First-principles data

When the reaction Si2Cl6* → 2 SiCl3* on Si-terminated NbSi2(10-12) precovered with 3.3 N(CH3)2 per nm² (1.53 nm² cell) is calculated with harmonic transition-state theory on RPBE//rev-vdW-DF2 (remark: the surface itself rearranges; the layer rearranges into a higher form than its reference, and a lower one may exist; the search may have missed a lower arrangement of the layer; a lower path, on which other bonds change too, may exist; only an estimate, as no saddle converged; may be too fast, as any rise to the separated fragments isn't counted), the log10 of the reactive sticking coefficient at 300 °C, neglecting site blocking by the layer is -44.5.
We ran harmonic transition-state theory on r2SCAN+rVV10//rev-vdW-DF2 on the reaction AlH3(N(CH3)3)* → AlH2(N(CH3)3)* + H* on Al-terminated RuAl(100) precovered with 5.6 Cl per nm² (in-plane cell area 1.07 nm²) (remark: the same calculation in rev-vdW-DF2 missed its lab check on clean surfaces' barriers; the search may have missed a lower arrangement of the layer; any barrier to entering the layer is left out; may be too fast, as any rise to the separated fragments isn't counted) and found that its log10 of the reactive sticking coefficient at 300 °C, neglecting site blocking by the layer is 0.0.
When the reaction HCOOH* → COOH* + H* on Mo(321) precovered with 9.0 CO per nm² (1.11 nm² cell) is calculated with harmonic transition-state theory on optB88-vdW//rev-vdW-DF2 (remark: the same calculation in rev-vdW-DF2 missed its lab check on clean surfaces' barriers; the layer has a lower arrangement that the search missed; the layer rearranges into a higher form than its reference, and a lower one may exist; the search may have missed a lower arrangement of the layer; any barrier to entering the layer is left out), the log10 of the reactive sticking coefficient at 300 °C, neglecting site blocking by the layer is 0.0.
We ran harmonic transition-state theory on rev-vdW-DF2 on the reaction Ir(EtCp)(CO)2* → Ir(EtCp)(CO)* + CO* on Ir(111) precovered with 1.9 (EtCp) per nm² (1.61 nm² cell) (remark: this method missed its lab check on clean surfaces' barriers; may be too fast, as any rise to the separated fragments isn't counted) and found that its log10 of the reactive sticking coefficient at 300 °C, neglecting site blocking by the layer is 0.0.
When the surface reaction Si₂H₆_ad → SiH₃SiH₂_ad + H_ad on Si-terminated WSi₂(112) (tetragonal phase) in the presence of 8.0 coadsorbed Cl per nm² (in-plane cell area 1.24 nm²) is calculated with harmonic transition-state theory on rev-vdW-DF2 (remark: this method missed its lab check on clean surfaces' barriers; the layer has a lower arrangement that the search missed; the saddle has no imaginary mode on a rigid slab; the surface itself rearranges; may include a further rebuilding of the surface; any barrier to entering the layer is left out), the log10 of the reactive sticking coefficient at 300 °C, neglecting site blocking by the layer is -7.0.
When the dissociation of adsorbed SiF₃N(CH₃)₂ into adsorbed N(CH₃)₂ and SiF₃ on the Si-terminated Mo₃Si(110) surface is calculated with harmonic transition-state theory on r2SCAN+rVV10//rev-vdW-DF2 (remark: the same calculation in rev-vdW-DF2 missed its lab check on barriers; DFT didn't follow the whole path), the log10 of the reactive sticking probability at 300 °C is -2.9.
When the reaction HCOOH* → HCOO* + H* on Ru(0001) precovered with 2.9 CH2CHCH2 per nm² (1.02 nm² cell) is calculated with harmonic transition-state theory on rev-vdW-DF2 (remark: this method missed its lab check on clean surfaces' barriers; any barrier to entering the layer is left out), the log10 of the reactive sticking coefficient at 300 °C, neglecting site blocking by the layer is 0.0.
We ran harmonic transition-state theory on optB88-vdW//rev-vdW-DF2 on the reaction HI* → H* + I* on Rh(111) precovered with 1.9 (Cp) per nm² (in-plane cell area 1.57 nm²) (remark: the same calculation in rev-vdW-DF2 missed its lab check on clean surfaces' barriers; any barrier to entering the layer is left out; the saddle is mainly another motion than the bond's breaking) and found that its log10 of the reactive sticking coefficient at 300 °C, neglecting site blocking by the layer is 0.0.
We ran harmonic transition-state theory on r2SCAN+rVV10//rev-vdW-DF2 on decomposition of SiH₃CH₃* to CH₃* + SiH₃* on t-MoSi₂(112) with Si termination and a precoverage of 19.4 Mo/nm² (in-plane cell area 1.24 nm²) (remark: the same calculation in rev-vdW-DF2 missed its lab check on clean surfaces' barriers) and found that its log10 of the reactive sticking probability at 300 °C is 0.0.
When the reaction Si3H8* → SiH3SiH2* + SiH3* on Si-terminated IrSi(011) (axes b < a < c) precovered with 5.1 F per nm² (in-plane cell area 1.57 nm²) is calculated with harmonic transition-state theory on optB88-vdW//rev-vdW-DF2 (remark: the same calculation in rev-vdW-DF2 missed its lab check on clean surfaces' barriers; the surface itself rearranges; any barrier to entering the layer is left out; only an estimate, as no saddle converged; further bonds break past the saddle), the log10 of the reactive sticking coefficient at 300 °C, neglecting site blocking by the layer is -1.7.
We ran harmonic transition-state theory on RPBE//rev-vdW-DF2 on the reaction Cu(hfac)(cod)* → Cu(cod)* + hfac* on Al-terminated θ-CuAl2(001) precovered with 1.6 hfac per nm² (1.83 nm² cell, cod: 1,5-cyclooctadiene, hfac: hexafluoroacetylacetonate) (remark: the barrier may be far too high, as the path may not begin at the reactant's lowest pose; the surface itself rearranges; the layer rearranges into a higher form than its reference, and a lower one may exist; may be too fast, as any rise to the separated fragments isn't counted) and found that its log10 of the reactive sticking coefficient at 300 °C, neglecting site blocking by the layer is -17.6.
When the decomposition of AlH(CH₃)₂* to AlH(CH₃)* + CH₃* on Cl-covered Al/Ir-terminated IrAl(110) at 7.8 Cl/nm² (in-plane cell area 1.02 nm²) is calculated with harmonic transition-state theory on optB88-vdW//rev-vdW-DF2 (remark: the same calculation in rev-vdW-DF2 missed its lab check on clean surfaces' barriers; the saddle has no imaginary mode on a rigid slab; the surface itself rearranges; the layer rearranges into a higher form than its reference, and a lower one may exist; the barrier may be too low, as DFT didn't follow the whole path; any barrier to entering the layer is left out), the log10 of the reactive sticking coefficient at 300 °C, neglecting site blocking by the layer is 0.0.
We ran harmonic transition-state theory on rev-vdW-DF2 on the elementary step SiHCl₃* → SiCl₃* + H* on the Si termination of NiSi₂(111) at 8.7 nm⁻² Cl precoverage (in-plane cell area 1.15 nm²) (remark: this method missed its lab check on clean surfaces' barriers; the barrier may be too high, as the path starts above the reactants' lowest state; the surface itself rearranges; the layer rearranges into a higher form than its reference, and a lower one may exist; may be too fast, as any rise to the separated fragments isn't counted) and found that its log10 of the reactive sticking coefficient at 300 °C, neglecting site blocking by the layer is -23.3.